crystal  system  theory  kinetic energy of the Pt along the normal (at 163.2 fs) [eV]  kinetic energy of the Pt along the normal (at 206.59 fs) [eV]  kinetic energy of the Pt along the normal (at 263.84 fs) [eV]
bare (111) face of Pt  recoil ejection of Pt from the surface, kick 25° from the outward normal at a random open azimuth to the outermost Pt atom with 9 Pt-Pt bonds to the surface, 0.80 nm² cell at 0 K, single trajectory after a 10.52 eV recoil  r²SCAN molecular dynamics  1.55  0.94  0.63